Q: What does r2SCAN give for Ca2Ti2S3O3 [Fmm2, no. 42] (remark: doubtful)?
A: The conduction-band effective mass is 0.60 mₑ.

Task: estimate the SevenNet-l3i5 (machine-learned potential) result for TiAg4 [I4/m, no. 87] (remark: without LO-TO splitting).
Answer: ω_max(Γ) 175 cm^-1

Task: estimate the r2SCAN result for the YScAgCu(110) surface [P4mm, no. 99] (11.9 Å thick).
Answer: vacuum work function 3.39 eV

Q: What does r2SCAN give for Te substituting for Ga in zinc-blende GaN [F-43m] (1 in 16)?
A: The lattice parameter a is 4.555 Å, the doped-site bond distance d_avg, averaged over the 4 nearest neighbours is 2.248 Å and the change in cell volume per atom is 3.863 %.

Task: estimate the vdW-DF-C09 result for silicon-site arsenic in Y3Ag3Si2Ge [P31m, no. 157] (1-in-6 replacement) (remark: doubtful: it includes the strain energy of another functional's geometry).
Answer: substitution energy -0.75 eV

Task: estimate the PBEsol result for neutral oxygen in an interstitial position in In2GaBAs4 [Pmm2, no. 25] (32-atom supercell, referenced to the pure elements).
Answer: formation energy -2.50 eV

Task: estimate the vdW-DF2 result for gallium-site indium (site 2 of 2) in Ga3AlP4 [I-42m, no. 121] (1-in-15 replacement) (remark: doubtful: it includes the strain energy of another functional's geometry).
Answer: substitution energy 0.55 eV

Task: estimate the rev-vdW-DF2 result for a slab cut parallel to the (001) plane of MgRhZn (≈14-Å-thick layer, indices in the ordered crystal's lattice basis).
Answer: vacuum work function 3.94 eV

Q: What does r2SCAN give for magnesium-site tin in CaMgIn [P4/nmm, no. 129] (1-in-16 replacement)?
A: The electronic DOS in a window of about ±0.4 eV centered on the Fermi energy is 0.455 states/eV per atom.

Q: What does r2SCAN give for a neutral Cl vacancy in a sheet of CaPb2O2Cl2 (35-atom cell) (remark: doubtful)?
A: The E_vac − E_VBM is 3.88 eV.

Q: What does HSE06 give for a sheet of TaMo3Se8 [Pm] (2 layers)?
A: The computed bandgap is 0.00 eV.

Task: estimate the MACE-MPA-0 (machine-learned potential) result for the Rh2CoAl3(110) surface [P4/mmm, no. 123] (8.3 Å thick).
Answer: surface energy σ 1.91 J/m²

Task: estimate the WC result for In2Ga2AlN5 [Cm, no. 8].
Answer: computed largest E_g near the Fermi energy 0.872 eV and computed E_LUMO − E_HOMO 0.872 eV

Task: estimate the PBEsol result for the (11-20) surface of Ta2WMoP4 [P-6m2] (4.9 Å film).
Answer: vacuum work function 4.57 eV

Q: What does PBEsol give for Ta3W12Mo [C2/m, no. 12]?
A: The electronic DOS in a window of about ±0.4 eV centered on the Fermi energy is 0.410 states/eV per atom.

Q: What does PBEsol give for a neutral Ir vacancy in Mo3IrPtAl3 [R3] (32-atom cell)?
A: The electronic DOS in a window of about ±0.4 eV centered on the Fermi energy is 0.763 states/eV per atom.

Task: estimate the r2SCAN result for a neutral indium-on-zinc antisite (site 2 of 3) in La2Pt3Zn4In [P-4m2, no. 115] (30-atom supercell, referenced to the pure elements).
Answer: formation energy 0.08 eV

Q: What does r2SCAN give for the (11-20) surface of Co4NiCu2 [R-3m] (6.2 Å film) (remark: doubtful: it includes the strain energy of another functional's geometry)?
A: The surface energy σ is 2.34 J/m².

Q: What does PBEsol give for Co2Pt3Mn4 [C2/m]?
A: The average nearest-neighbor distance around Pt (CN = 12) is 2.665 Å.

Task: estimate the r²SCAN0 result for calcium fluoride hydride [F-43m, no. 216].
Answer: computed bandgap 7.16 eV

Task: estimate the PBEsol result for tungsten-site chromium (3-fold site) in Nb2WAlC2 [P3m1, no. 156] (1-in-8 replacement) (remark: doubtful: the cells may differ in a second way, such as a distortion that only some of them made, so their differences needn't come from the stated change).
Answer: substitution energy -0.07 eV

Q: What does HSE06 give for a neutral platinum-on-aluminum antisite in Pt3NiCuAl3 [R3, no. 146] (32-atom supercell, referenced to the pure elements) (remark: doubtful: it includes the strain energy of another functional's geometry)?
A: The formation energy is 1.80 eV.

Q: What does MACE-MPA-0 (machine-learned potential) give for the (110) surface of ZrCoNiZn [F-43m] (4.2 Å film)?
A: The surface energy σ is 1.47 J/m².

Task: estimate the MACE-MPA-0 (machine-learned potential) result for In5P4Sb [I-4m2, no. 119].
Answer: formation energy -0.19 eV atom⁻¹

Q: What does PBEsol give for a (010) film of Cd4ZnS5 (about 10 Å thick ({110} on the underlying cubic axes), with Te for the outermost S)?
A: The electron affinity χ is 3.96 eV.

Task: estimate the PBEsol result for a neutral strontium self-interstitial in SrNi2Ge [P6_3/mmc, no. 194] (32-atom host supercell).
Answer: electronic DOS in a window of about ±0.4 eV centered on the Fermi energy 0.647 states/eV per atom

Q: What does TASK give for SnGe4 [Cm]?
A: The electronic DOS in a window of about ±0.4 eV centered on the Fermi energy is 0.014 states/eV per atom.

Task: estimate the PBEsol result for a neutral missing oxygen atom (next to 4 Ga) in ZnGa5O8 [I-4m2, no. 119] (28-atom host supercell) (remark: doubtful: it relaxed to a cell whose proportions differ from the given one's by over 8%).
Answer: electronic DOS in a window of about ±0.4 eV centered on the Fermi energy 0.064 states/eV per atom

Task: estimate the HSE06 result for MgPbSe2 [C2/m].
Answer: lattice parameter a 12.84 Å, lattice parameter b 5.944 Å, cell parameter along the c axis 8.342 Å, density 6.428 g cm⁻³, average nearest-neighbor distance ⟨d_NN⟩ 2.804 Å and interaxial angle β in the conventional cell 108.5 °

Q: What does vdW-DF2 give for MgZrCo4 [F-43m, no. 216]?
A: The electronic DOS in a window of about ±0.4 eV centered on the Fermi energy is 1.221 states/eV per atom, the degree of spin polarisation around E_F is -38.91 % and the max. atomic spin moment m_s is 0.836 μB.

Q: What does HSE06 give for a neutral Sc-on-Zn antisite in ScAg2Zn [P4mm] (32-atom cell, from the pure elements) (remark: doubtful: it includes the strain energy of another functional's geometry)?
A: The formation energy is 0.41 eV.

Task: estimate the PET-OMat-S (machine-learned potential) result for Ga3SiCPN2 [Pm, no. 6].
Answer: formation energy -0.23 eV atom⁻¹